First-principles data

r2SCAN+D4 run on TbBr [R-3m] finished: cell volume per atom = 30.8 Å³/atom